Relaxed structures from a DFT study of the reaction O-Ni(acac)* + H2O + H2O → O-Ni(OH)* + Hacac + H2O (co-reactant's ligand exchange; following O-H* + Ni(acac)2 → O-Ni(acac)* + Hacac; the grafted Ni is bonded to one O and one OH of the surface) on α-cristobalite SiO2(101) with 4.9 single silanols per nm²

They can include metastable forms and reference structures, such as a clean host or a free molecule. Learned potentials proposed many of the starting structures, and made any amorphous part.

A slab (C5H26NiO68Si32), relaxed in r2SCAN+rVV10 with the first 40 atoms held:
132
Lattice="12.8567 0 0 -2.0524 12.6918 0 0 0 25" pbc="T T F"
H 7.08 2.814 6
H 3.353 5.987 6
H -0.375 9.16 6
H 8.755 12.333 6
H 1.73 0.184 6.474
H 10.859 3.357 6.474
H 7.132 6.53 6.474
H 3.405 9.703 6.474
O 5.86 1.102 7.332
O 2.133 4.275 7.332
O 11.262 7.448 7.332
O 7.535 10.621 7.332
Si 6.589 2.542 7.355
Si 2.862 5.715 7.355
Si -0.866 8.888 7.355
Si 8.264 12.061 7.355
Si 2.254 0.294 7.843
O 9.266 0.518 7.774
Si 11.383 3.467 7.843
O 5.539 3.691 7.774
Si 7.656 6.64 7.843
O 1.812 6.864 7.774
Si 3.929 9.813 7.843
O 10.942 10.037 7.774
O 0 2.816 7.898
O 9.129 5.989 7.898
O 5.402 9.162 7.898
O 1.675 12.335 7.898
Si 5.232 0.017 8.345
O 2.383 1.84 8.29
Si 1.505 3.19 8.345
O 11.512 5.013 8.29
Si 10.634 6.363 8.345
O 7.785 8.186 8.29
Si 6.907 9.536 8.345
O 4.058 11.358 8.29
O 7.806 2.577 8.414
O 4.078 5.75 8.414
O 0.351 8.923 8.414
O 9.48 12.096 8.414
Si 9.109 1.721 8.851
O 10.407 2.68 8.862
Si 5.377 4.89 8.852
O 6.678 5.848 8.865
Si 1.649 8.068 8.855
O 2.958 9.014 8.865
Si 10.773 11.237 8.85
O -0.775 12.187 8.865
O 5.255 0.633 9.837
O 1.546 3.845 9.815
O 10.67 7.007 9.823
O 6.925 10.161 9.83
O 5.193 4.3 10.347
O 10.508 10.662 10.333
O 8.948 1.157 10.355
O 1.449 7.521 10.368
O 0.141 2.142 11.223
O 9.192 5.36 11.225
Si 4.616 0.389 11.302
Si 0.894 3.573 11.258
Si 9.998 6.764 11.262
O 5.479 8.56 11.33
Si 6.285 9.97 11.293
O 1.788 11.666 11.301
O 3.61 1.615 11.626
O -0.144 4.767 11.592
O 8.99 7.971 11.608
O 5.298 11.201 11.608
Si 11.072 10.836 11.841
Si 9.448 1.389 11.879
Si 5.671 4.517 11.878
Si 1.918 7.727 11.903
O -0.321 10.178 11.922
O 10.917 0.779 12.131
O 7.148 3.919 12.134
O 3.389 7.091 12.134
O 9.559 2.961 12.242
O 5.776 6.092 12.222
O -1.64 12.397 12.234
O 5.792 0.431 12.417
Si 12.477 1.102 12.364
O 2.055 3.62 12.38
Si 8.693 4.314 12.361
O 11.16 6.749 12.393
Si 4.938 7.459 12.379
O 2.017 9.263 12.371
O 7.467 9.976 12.394
Si 1.156 10.659 12.421
Si -0.378 5.88 12.741
O 8.396 0.64 12.841
Si 3.36 2.737 12.766
O 4.635 3.742 12.849
Si 8.769 9.093 12.758
O 10.06 10.064 12.847
Si 5.094 12.31 12.778
O 0.892 6.888 12.859
O -0.122 1.789 13.821
O 8.902 5.002 13.829
O 5.069 8.022 13.91
O 1.102 11.331 13.851
H 0.79 1.73 14.147
O 2.981 2.062 14.187
H 9.802 4.956 14.179
O -0.689 5.15 14.165
H 5.946 8.283 14.222
O 8.417 8.363 14.171
O 5.017 11.618 14.238
H -0.385 4.24 14.265
H 8.706 7.45 14.276
H 3.499 1.291 14.5
H 4.167 11.236 14.495
H 2.347 6.757 14.743
H 6.205 2.093 14.765
H 0.58 9.316 14.808
H 3.619 7.602 14.955
O 4.573 0.143 15.368
O 2.764 7.368 15.362
H 1.809 8.626 15.528
Ni 1.942 11.106 15.459
O 1.155 9.393 15.58
C 5.831 2.082 15.792
H 4.96 2.739 15.816
C 5.433 0.689 16.16
H 6.597 2.469 16.459
O 2.788 10.695 17.008
C 5.978 0.061 17.271
C 3.599 11.448 17.644
H 6.698 0.603 17.866
H 4.792 9.947 18.552
C 4.214 10.822 18.857
H 4.86 11.514 19.39
H 3.425 10.467 19.522

A slab (C5H26NiO68Si32), relaxed in r2SCAN+rVV10 with the first 40 atoms held:
132
Lattice="12.8567 0 0 -2.0524 12.6918 0 0 0 25" pbc="T T F"
H 7.08 2.814 6
H 3.353 5.987 6
H -0.375 9.16 6
H 8.755 12.333 6
H 1.73 0.184 6.474
H 10.859 3.357 6.474
H 7.132 6.53 6.474
H 3.405 9.703 6.474
O 5.86 1.102 7.332
O 2.133 4.275 7.332
O 11.262 7.448 7.332
O 7.535 10.621 7.332
Si 6.589 2.542 7.355
Si 2.862 5.715 7.355
Si -0.866 8.888 7.355
Si 8.264 12.061 7.355
Si 2.254 0.294 7.843
O 9.266 0.518 7.774
Si 11.383 3.467 7.843
O 5.539 3.691 7.774
Si 7.656 6.64 7.843
O 1.812 6.864 7.774
Si 3.929 9.813 7.843
O 10.942 10.037 7.774
O 0 2.816 7.898
O 9.129 5.989 7.898
O 5.402 9.162 7.898
O 1.675 12.335 7.898
Si 5.232 0.017 8.345
O 2.383 1.84 8.29
Si 1.505 3.19 8.345
O 11.512 5.013 8.29
Si 10.634 6.363 8.345
O 7.785 8.186 8.29
Si 6.907 9.536 8.345
O 4.058 11.358 8.29
O 7.806 2.577 8.414
O 4.078 5.75 8.414
O 0.351 8.923 8.414
O 9.48 12.096 8.414
Si 9.105 1.721 8.846
Si 5.381 4.892 8.845
Si 1.651 8.068 8.847
O 10.408 2.675 8.864
O 6.677 5.854 8.862
O 2.955 9.02 8.865
Si 10.778 11.236 8.854
O -0.775 12.191 8.865
O 1.544 3.83 9.821
O 10.674 7.022 9.816
O 6.93 10.177 9.826
O 5.2 0.608 9.852
O 8.898 1.154 10.341
O 5.223 4.292 10.332
O 1.467 7.488 10.346
O 10.572 10.652 10.346
O 9.23 5.353 11.213
Si 4.598 0.428 11.346
O 0.137 2.158 11.271
Si 0.908 3.578 11.279
Si 10.013 6.767 11.259
O 5.437 8.594 11.286
Si 6.268 9.984 11.278
O 1.768 11.705 11.45
O -0.143 4.771 11.591
O 8.988 7.966 11.605
O 5.298 11.223 11.615
O 3.611 1.66 11.694
Si 9.458 1.374 11.843
Si 5.727 4.552 11.848
Si 1.939 7.668 11.877
Si 11.087 10.839 11.873
O 10.916 0.717 12.003
O 7.191 3.929 12.118
O 5.862 6.139 12.135
O 3.425 7.081 12.137
O -0.309 10.199 12.071
O 9.598 2.94 12.212
Si 8.74 4.3 12.349
Si 4.975 7.463 12.348
O 2.045 9.222 12.328
O -1.631 12.4 12.258
O 5.82 0.493 12.409
Si 12.446 1.089 12.362
O 2.07 3.643 12.394
O 11.172 6.768 12.389
O 7.437 9.964 12.399
Si 1.194 10.622 12.526
Si -0.374 5.884 12.74
Si 8.754 9.092 12.745
O 8.435 0.632 12.847
Si 3.414 2.828 12.815
O 4.664 3.858 12.828
O 0.907 6.87 12.833
O 10.031 10.075 12.842
Si 5.094 12.353 12.762
O -0.242 1.724 13.844
O 8.974 4.973 13.817
O 5.196 8.026 13.873
H 2.502 8.972 14
O 1.31 11.105 14.037
H 9.884 4.929 14.144
O -0.732 5.157 14.154
H 6.12 8.101 14.156
O 8.379 8.367 14.161
O 4.836 11.668 14.216
O 3.303 2.275 14.312
H -0.321 4.301 14.321
H 8.77 7.502 14.324
H 0.351 1.2 14.42
H 2.73 1.509 14.528
H 0.18 12.188 14.614
H 5.581 11.259 14.661
H 3.748 8.748 14.883
O 2.815 9.03 14.923
O 1.688 0.205 15.061
Ni 2.609 10.868 15.428
H 2.045 0.205 15.955
O 2.28 12.576 16.032
H 4.786 2.488 16.224
O 3.884 10.46 16.694
C 5.025 0.498 16.912
C 4.641 1.925 17.148
H 3.576 1.992 17.378
C 4.405 11.289 17.514
C 4.024 12.622 17.638
H 6.26 10.265 17.756
H 5.216 2.37 17.957
H 6.592 0.547 18.358
C 5.488 10.72 18.381
H 5.071 9.923 19
H 5.938 11.475 19.021

A slab (C5H26NiO68Si32), relaxed in r2SCAN+rVV10 with the first 40 atoms held:
132
Lattice="12.8567 0 0 -2.0524 12.6918 0 0 0 25" pbc="T T F"
H 7.08 2.814 6
H 3.353 5.987 6
H -0.375 9.16 6
H 8.755 12.333 6
H 1.73 0.184 6.474
H 10.859 3.357 6.474
H 7.132 6.53 6.474
H 3.405 9.703 6.474
O 5.86 1.102 7.332
O 2.133 4.275 7.332
O 11.262 7.448 7.332
O 7.535 10.621 7.332
Si 6.589 2.542 7.355
Si 2.862 5.715 7.355
Si -0.866 8.888 7.355
Si 8.264 12.061 7.355
Si 2.254 0.294 7.843
O 9.266 0.518 7.774
Si 11.383 3.467 7.843
O 5.539 3.691 7.774
Si 7.656 6.64 7.843
O 1.812 6.864 7.774
Si 3.929 9.813 7.843
O 10.942 10.037 7.774
O 0 2.816 7.898
O 9.129 5.989 7.898
O 5.402 9.162 7.898
O 1.675 12.335 7.898
Si 5.232 0.017 8.345
O 2.383 1.84 8.29
Si 1.505 3.19 8.345
O 11.512 5.013 8.29
Si 10.634 6.363 8.345
O 7.785 8.186 8.29
Si 6.907 9.536 8.345
O 4.058 11.358 8.29
O 7.806 2.577 8.414
O 4.078 5.75 8.414
O 0.351 8.923 8.414
O 9.48 12.096 8.414
Si 9.106 1.722 8.844
O 10.407 2.676 8.863
Si 5.379 4.891 8.851
O 6.678 5.852 8.863
Si 1.651 8.069 8.851
O 2.957 9.017 8.865
Si 10.778 11.236 8.852
O -0.776 12.19 8.864
O 5.241 0.623 9.842
O 1.535 3.83 9.822
O 10.665 7.017 9.82
O 6.93 10.159 9.833
O 8.905 1.151 10.338
O 5.21 4.307 10.346
O 10.562 10.64 10.338
O 1.456 7.524 10.363
O 9.181 5.384 11.226
Si 4.588 0.416 11.306
O 0.086 2.199 11.286
Si 0.889 3.6 11.279
Si 9.99 6.784 11.259
O 5.442 8.58 11.322
Si 6.262 9.976 11.283
O 1.752 11.693 11.337
O 3.602 1.652 11.621
O -0.134 4.818 11.583
O 8.984 8.003 11.597
O 5.29 11.225 11.584
Si 9.443 1.392 11.844
Si 5.685 4.536 11.877
Si 1.909 7.714 11.9
Si 11.072 10.865 11.859
O 10.893 0.737 12.048
O 7.16 3.938 12.148
O -0.326 10.225 12.075
O 9.572 2.963 12.195
O 5.789 6.117 12.21
O 3.386 7.112 12.16
O -1.648 12.429 12.204
O 5.77 0.448 12.42
Si 12.433 1.113 12.382
O 2.059 3.646 12.388
Si 8.711 4.317 12.358
O 11.14 6.775 12.399
Si 4.937 7.471 12.391
O 2.018 9.264 12.369
O 7.424 9.983 12.413
Si 1.179 10.683 12.484
Si -0.392 5.91 12.745
Si 8.751 9.118 12.747
Si 5.08 12.346 12.737
O 8.39 0.661 12.83
Si 3.365 2.768 12.782
O 4.644 3.775 12.842
O 10.019 10.114 12.847
O 0.869 6.92 12.852
O 8.958 4.973 13.832
O -0.22 1.713 13.866
O 5.134 8.053 13.912
O 1.317 11.29 13.945
H 9.873 4.933 14.146
H 2.419 9.105 14.104
O 3.058 2.108 14.208
O -0.745 5.166 14.151
H 6.054 8.134 14.2
O 8.399 8.389 14.166
O 4.879 11.632 14.188
H -0.316 4.32 14.329
H 8.785 7.519 14.319
H 0.358 1.154 14.443
H 3.608 1.39 14.581
H 5.665 11.3 14.63
H -0.052 12.2 14.739
H 3.65 8.937 15.008
O 2.73 9.252 15.017
O -0.804 12.575 15.247
H 5.639 2.769 15.257
Ni 2.629 11.166 15.307
O 4.631 0.321 15.545
H -1.346 11.812 15.462
C 5.33 2.46 16.259
C 5.385 0.967 16.359
H 4.303 2.807 16.386
O 3.748 10.812 16.733
H 5.975 2.931 16.995
C 6.229 0.374 17.298
C 4.322 11.688 17.457
H 6.795 1.025 17.948
H 5.999 10.531 18.078
C 5.212 11.137 18.531
H 5.664 11.922 19.133
H 4.631 10.474 19.174

A slab (C5H26NiO68Si32, net moment 2 μB), relaxed in r2SCAN+rVV10 with the first 40 atoms held:
132
Lattice="12.8567 0 0 -2.0524 12.6918 0 0 0 25" pbc="T T F"
H 7.08 2.814 6
H 3.353 5.987 6
H -0.375 9.16 6
H 8.755 12.333 6
H 1.73 0.184 6.474
H 10.859 3.357 6.474
H 7.132 6.53 6.474
H 3.405 9.703 6.474
O 5.86 1.102 7.332
O 2.133 4.275 7.332
O 11.262 7.448 7.332
O 7.535 10.621 7.332
Si 6.589 2.542 7.355
Si 2.862 5.715 7.355
Si -0.866 8.888 7.355
Si 8.264 12.061 7.355
Si 2.254 0.294 7.843
O 9.266 0.518 7.774
Si 11.383 3.467 7.843
O 5.539 3.691 7.774
Si 7.656 6.64 7.843
O 1.812 6.864 7.774
Si 3.929 9.813 7.843
O 10.942 10.037 7.774
O 0 2.816 7.898
O 9.129 5.989 7.898
O 5.402 9.162 7.898
O 1.675 12.335 7.898
Si 5.232 0.017 8.345
O 2.383 1.84 8.29
Si 1.505 3.19 8.345
O 11.512 5.013 8.29
Si 10.634 6.363 8.345
O 7.785 8.186 8.29
Si 6.907 9.536 8.345
O 4.058 11.358 8.29
O 7.806 2.577 8.414
O 4.078 5.75 8.414
O 0.351 8.923 8.414
O 9.48 12.096 8.414
Si 5.378 4.89 8.85
Si 9.108 1.721 8.851
O 10.407 2.679 8.864
O 6.677 5.85 8.864
Si 1.652 8.068 8.853
O 2.957 9.018 8.863
Si 10.779 11.237 8.854
O -0.777 12.193 8.863
O 5.226 0.66 9.823
O 1.526 3.846 9.815
O 10.655 7.01 9.822
O 6.913 10.168 9.83
O 5.198 4.291 10.339
O 10.568 10.659 10.347
O 8.945 1.151 10.357
O 1.472 7.507 10.36
O 0.077 2.182 11.234
O 9.148 5.39 11.234
Si 4.551 0.429 11.273
Si 0.854 3.603 11.255
Si 9.967 6.788 11.257
O 5.438 8.577 11.317
Si 6.249 9.979 11.283
O 1.746 11.693 11.271
O 3.551 1.653 11.607
O -0.177 4.808 11.574
O 8.967 8.013 11.582
O 5.262 11.217 11.596
Si 9.429 1.402 11.884
Si 5.655 4.524 11.872
Si 1.912 7.721 11.903
Si 11.079 10.869 11.873
O -0.317 10.243 12.086
O 10.887 0.791 12.179
O 9.531 2.975 12.226
O 7.127 3.927 12.164
O 5.773 6.104 12.19
O 3.386 7.116 12.194
O -1.663 12.438 12.234
O 2.025 9.271 12.334
O 5.75 0.492 12.365
Si 12.45 1.137 12.383
O 2.006 3.64 12.384
Si 8.671 4.332 12.371
O 11.118 6.78 12.396
Si 4.943 7.468 12.392
O 7.421 10.001 12.4
Si 1.204 10.7 12.462
Si -0.411 5.916 12.732
Si 8.74 9.127 12.737
Si 5.029 12.364 12.712
O 8.363 0.643 12.844
Si 3.319 2.767 12.769
O 4.601 3.766 12.832
O 0.856 6.917 12.833
O 10.018 10.108 12.842
O -0.131 1.806 13.843
O 8.912 5.001 13.841
O 5.205 8.037 13.906
O 1.428 11.328 13.886
O -0.76 5.178 14.144
O 8.367 8.386 14.144
H 0.788 1.762 14.153
O 2.96 2.101 14.19
H 9.826 4.967 14.157
H 6.136 8.134 14.159
H 2.561 9.209 14.194
O 4.726 11.657 14.163
H -0.357 4.317 14.304
H 8.755 7.517 14.302
H 3.62 1.507 14.636
H 5.441 11.501 14.788
H 3.867 8.937 14.94
H 5.742 3.159 15.116
O 2.983 9.325 15.062
Ni 2.878 11.4 15.297
O 4.81 0.679 15.482
H 0.686 11.081 15.549
C 5.446 2.859 16.125
C 5.565 1.368 16.249
H 4.403 3.159 16.244
O 1.128 11.073 16.426
H 1.162 10.145 16.685
H 6.064 3.383 16.849
O 4.154 11.202 16.782
C 6.479 0.84 17.167
C 4.676 12.173 17.412
H 7.032 1.553 17.763
H 6.421 11.147 18.085
C 5.645 11.794 18.498
H 6.106 12.658 18.972
H 5.115 11.209 19.253

A slab (C5H22NiO66Si32, net moment 2 μB), relaxed in r2SCAN+rVV10 with the first 40 atoms held:
126
Lattice="12.8567 0 0 -2.0524 12.6918 0 0 0 25" pbc="T T F"
H 7.08 2.814 6
H 3.353 5.987 6
H -0.375 9.16 6
H 8.755 12.333 6
H 1.73 0.184 6.474
H 10.859 3.357 6.474
H 7.132 6.53 6.474
H 3.405 9.703 6.474
O 5.86 1.102 7.332
O 2.133 4.275 7.332
O 11.262 7.448 7.332
O 7.535 10.621 7.332
Si 6.589 2.542 7.355
Si 2.862 5.715 7.355
Si -0.866 8.888 7.355
Si 8.264 12.061 7.355
Si 2.254 0.294 7.843
O 9.266 0.518 7.774
Si 11.383 3.467 7.843
O 5.539 3.691 7.774
Si 7.656 6.64 7.843
O 1.812 6.864 7.774
Si 3.929 9.813 7.843
O 10.942 10.037 7.774
O 0 2.816 7.898
O 9.129 5.989 7.898
O 5.402 9.162 7.898
O 1.675 12.335 7.898
Si 5.232 0.017 8.345
O 2.383 1.84 8.29
Si 1.505 3.19 8.345
O 11.512 5.013 8.29
Si 10.634 6.363 8.345
O 7.785 8.186 8.29
Si 6.907 9.536 8.345
O 4.058 11.358 8.29
O 7.806 2.577 8.414
O 4.078 5.75 8.414
O 0.351 8.923 8.414
O 9.48 12.096 8.414
Si 9.107 1.719 8.853
O 10.407 2.677 8.865
Si 5.379 4.895 8.853
O 6.681 5.85 8.863
Si 1.65 8.064 8.854
O 2.953 9.019 8.862
Si 10.779 11.237 8.854
O -0.777 12.195 8.863
O 5.212 0.649 9.832
O 1.519 3.84 9.819
O 10.647 7.006 9.824
O 6.948 10.186 9.818
O 1.463 7.471 10.343
O 10.576 10.657 10.347
O 8.929 1.147 10.358
O 5.208 4.338 10.361
O 0.053 2.198 11.249
O 5.431 8.56 11.211
Si 6.248 9.955 11.242
Si 4.538 0.454 11.288
Si 0.836 3.616 11.257
O 9.171 5.375 11.258
Si 9.968 6.787 11.264
O 1.686 11.75 11.328
O 5.245 11.185 11.545
O 3.583 1.71 11.628
O -0.186 4.83 11.57
O 8.955 8.003 11.587
Si 9.401 1.376 11.893
Si 5.658 4.586 11.898
Si 1.918 7.728 11.878
Si 11.065 10.872 11.88
O -0.34 10.236 12.124
O 10.867 0.78 12.177
O 7.117 3.966 12.201
O 5.788 6.159 12.249
O 3.392 7.116 12.152
O 2.041 9.293 12.207
O -1.673 12.446 12.227
O 9.488 2.945 12.256
O 5.75 0.48 12.377
Si 12.427 1.137 12.385
O 1.986 3.66 12.39
Si 8.673 4.33 12.398
O 11.122 6.805 12.399
Si 4.931 7.523 12.361
O 7.383 9.969 12.395
Si 1.195 10.663 12.458
Si -0.404 5.944 12.729
Si 8.721 9.121 12.738
Si 5.012 12.306 12.678
O 8.34 0.586 12.839
Si 3.322 2.831 12.777
O 0.864 6.939 12.826
O 9.981 10.124 12.831
O 4.588 3.843 12.85
O 5.179 8.243 13.811
O -0.166 1.797 13.851
O 8.935 4.988 13.868
O 1.427 11.221 13.92
O -0.754 5.204 14.142
H 6.085 8.175 14.144
O 4.682 11.505 14.097
H 0.746 1.746 14.174
O 2.985 2.179 14.214
H 9.857 4.975 14.162
O 8.366 8.391 14.153
H 5.039 10.607 14.178
H -0.33 4.357 14.314
H 8.776 7.538 14.327
H 3.7 1.665 14.654
Ni 2.821 11.609 15.047
H 6.381 3.067 15.074
O 4.99 0.815 15.359
C 5.971 2.833 16.061
H 4.99 3.31 16.11
C 5.821 1.349 16.182
O 3.695 11.136 16.674
H 6.622 3.247 16.826
C 6.55 0.635 17.129
C 4.398 11.943 17.357
H 7.214 1.198 17.769
H 5.857 10.585 18.09
C 5.163 11.327 18.491
H 4.468 10.794 19.141
H 5.716 12.062 19.071

A slab (C5H22NiO66Si32, net moment 2 μB), relaxed in r2SCAN+rVV10 with the first 40 atoms held:
126
Lattice="12.8567 0 0 -2.0524 12.6918 0 0 0 25" pbc="T T F"
H 7.08 2.814 6
H 3.353 5.987 6
H -0.375 9.16 6
H 8.755 12.333 6
H 1.73 0.184 6.474
H 10.859 3.357 6.474
H 7.132 6.53 6.474
H 3.405 9.703 6.474
O 5.86 1.102 7.332
O 2.133 4.275 7.332
O 11.262 7.448 7.332
O 7.535 10.621 7.332
Si 6.589 2.542 7.355
Si 2.862 5.715 7.355
Si -0.866 8.888 7.355
Si 8.264 12.061 7.355
Si 2.254 0.294 7.843
O 9.266 0.518 7.774
Si 11.383 3.467 7.843
O 5.539 3.691 7.774
Si 7.656 6.64 7.843
O 1.812 6.864 7.774
Si 3.929 9.813 7.843
O 10.942 10.037 7.774
O 0 2.816 7.898
O 9.129 5.989 7.898
O 5.402 9.162 7.898
O 1.675 12.335 7.898
Si 5.232 0.017 8.345
O 2.383 1.84 8.29
Si 1.505 3.19 8.345
O 11.512 5.013 8.29
Si 10.634 6.363 8.345
O 7.785 8.186 8.29
Si 6.907 9.536 8.345
O 4.058 11.358 8.29
O 7.806 2.577 8.414
O 4.078 5.75 8.414
O 0.351 8.923 8.414
O 9.48 12.096 8.414
Si 1.644 8.063 8.849
Si 9.108 1.72 8.854
O 10.408 2.676 8.865
Si 5.378 4.896 8.854
O 6.681 5.849 8.864
O 2.954 9.012 8.865
Si 10.781 11.237 8.853
O -0.776 12.196 8.862
O 5.224 0.644 9.834
O 1.538 3.842 9.817
O 10.652 7.009 9.822
O 6.959 10.151 9.835
O 1.401 7.46 10.324
O 10.589 10.662 10.346
O 8.933 1.157 10.363
O 5.199 4.356 10.369
O 0.093 2.163 11.218
O 9.196 5.357 11.244
Si 4.575 0.413 11.296
Si 0.864 3.587 11.253
Si 9.99 6.772 11.267
O 5.458 8.541 11.274
Si 6.303 9.922 11.283
O 1.759 11.688 11.327
O -0.174 4.779 11.58
O 8.976 7.977 11.615
O 5.306 11.161 11.581
O 3.593 1.643 11.655
Si 1.906 7.668 11.846
Si 9.427 1.379 11.892
Si 5.66 4.567 11.907
Si -1.757 10.866 11.873
O 3.377 7.009 12.005
O 10.895 0.775 12.149
O -0.304 10.219 12.089
O 7.13 3.955 12.167
O 2.063 9.221 12.215
O -1.632 12.437 12.236
O 9.509 2.943 12.275
O 5.763 6.129 12.33
Si 4.878 7.482 12.347
O 5.792 0.455 12.377
Si 12.456 1.123 12.366
O 2.014 3.617 12.386
Si 8.682 4.325 12.386
O 11.153 6.77 12.39
O 7.434 9.919 12.435
Si 1.235 10.607 12.447
Si -0.392 5.894 12.737
Si 5.06 12.296 12.694
Si 3.34 2.781 12.786
O 0.888 6.879 12.831
Si 8.792 9.091 12.785
O 10.022 10.133 12.829
O 8.379 0.587 12.85
O 4.613 3.785 12.855
O -0.154 1.811 13.825
O 4.989 8.263 13.782
O 8.894 5.007 13.854
O 1.461 11.16 13.914
O -0.739 5.153 14.148
O 4.735 11.517 14.125
H 0.749 1.745 14.169
O 3.002 2.151 14.234
H 9.81 5.043 14.166
H 8.54 7.426 14.244
O 8.652 8.382 14.233
H 5.141 10.645 14.234
H -0.397 4.259 14.266
H 4.75 7.781 14.576
H 3.714 1.633 14.672
Ni 2.85 11.565 15.034
H 6.453 3.006 15.129
O 5.023 0.767 15.374
C 6.016 2.767 16.103
H 5.034 3.246 16.13
C 5.854 1.283 16.205
O 3.713 11.061 16.662
H 6.649 3.171 16.888
C 6.576 0.552 17.147
C 4.419 11.858 17.357
H 7.242 1.103 17.795
H 5.88 10.492 18.072
C 5.184 11.226 18.482
H 4.49 10.683 19.125
H 5.735 11.954 19.072

A slab (C5H22NiO66Si32, net moment 2 μB), relaxed in r2SCAN+rVV10 with the first 40 atoms held:
126
Lattice="12.8567 0 0 -2.0524 12.6918 0 0 0 25" pbc="T T F"
H 7.08 2.814 6
H 3.353 5.987 6
H -0.375 9.16 6
H 8.755 12.333 6
H 1.73 0.184 6.474
H 10.859 3.357 6.474
H 7.132 6.53 6.474
H 3.405 9.703 6.474
O 5.86 1.102 7.332
O 2.133 4.275 7.332
O 11.262 7.448 7.332
O 7.535 10.621 7.332
Si 6.589 2.542 7.355
Si 2.862 5.715 7.355
Si -0.866 8.888 7.355
Si 8.264 12.061 7.355
Si 2.254 0.294 7.843
O 9.266 0.518 7.774
Si 11.383 3.467 7.843
O 5.539 3.691 7.774
Si 7.656 6.64 7.843
O 1.812 6.864 7.774
Si 3.929 9.813 7.843
O 10.942 10.037 7.774
O 0 2.816 7.898
O 9.129 5.989 7.898
O 5.402 9.162 7.898
O 1.675 12.335 7.898
Si 5.232 0.017 8.345
O 2.383 1.84 8.29
Si 1.505 3.19 8.345
O 11.512 5.013 8.29
Si 10.634 6.363 8.345
O 7.785 8.186 8.29
Si 6.907 9.536 8.345
O 4.058 11.358 8.29
O 7.806 2.577 8.414
O 4.078 5.75 8.414
O 0.351 8.923 8.414
O 9.48 12.096 8.414
Si 9.107 1.719 8.853
O 10.407 2.677 8.865
Si 5.379 4.895 8.853
O 6.681 5.85 8.863
Si 1.65 8.064 8.853
O 2.953 9.019 8.862
Si 10.779 11.237 8.854
O -0.777 12.194 8.863
O 5.212 0.649 9.832
O 1.52 3.84 9.819
O 10.647 7.007 9.824
O 6.947 10.187 9.818
O 1.463 7.468 10.342
O 10.576 10.657 10.347
O 8.93 1.147 10.358
O 5.209 4.338 10.361
O 0.056 2.196 11.248
O 5.432 8.559 11.212
Si 6.249 9.955 11.243
Si 4.539 0.455 11.289
Si 0.837 3.615 11.257
O 9.172 5.375 11.257
Si 9.969 6.787 11.264
O 1.687 11.75 11.332
O 5.245 11.184 11.55
O 3.583 1.71 11.629
O -0.186 4.828 11.571
O 8.956 8.002 11.587
Si 9.403 1.377 11.892
Si 5.659 4.586 11.897
Si 1.919 7.726 11.877
Si 11.066 10.872 11.88
O -0.339 10.234 12.122
O 10.869 0.78 12.177
O 7.119 3.965 12.199
O 5.789 6.159 12.25
O 3.393 7.114 12.15
O 2.042 9.291 12.202
O -1.672 12.445 12.228
O 9.49 2.945 12.254
O 5.752 0.481 12.376
Si 12.429 1.136 12.385
O 1.987 3.66 12.39
Si 8.675 4.329 12.396
O 11.123 6.804 12.398
Si 4.932 7.522 12.361
O 7.384 9.969 12.396
Si 1.197 10.66 12.458
Si -0.403 5.942 12.729
Si 8.723 9.12 12.738
Si 5.013 12.308 12.68
O 8.342 0.588 12.839
Si 3.323 2.831 12.777
O 0.866 6.937 12.826
O 9.983 10.123 12.832
O 4.589 3.843 12.85
O 5.177 8.24 13.812
O -0.164 1.797 13.851
O 8.936 4.987 13.867
O 1.429 11.212 13.922
O -0.754 5.204 14.142
H 6.084 8.175 14.145
O 4.684 11.512 14.102
H 0.748 1.746 14.174
O 2.987 2.18 14.215
H 9.859 4.974 14.161
O 8.367 8.391 14.154
H 5.036 10.612 14.183
H -0.33 4.356 14.315
H 8.777 7.537 14.327
H 3.705 1.673 14.656
Ni 2.817 11.621 15.047
H 6.425 3.07 15.079
O 5.003 0.826 15.353
C 5.987 2.841 16.055
H 5.005 3.318 16.075
C 5.832 1.358 16.179
O 3.682 11.148 16.68
H 6.617 3.259 16.836
C 6.554 0.643 17.131
C 4.392 11.952 17.361
H 7.218 1.203 17.772
H 5.888 10.628 18.079
C 5.16 11.332 18.491
H 4.478 10.754 19.114
H 5.679 12.07 19.097
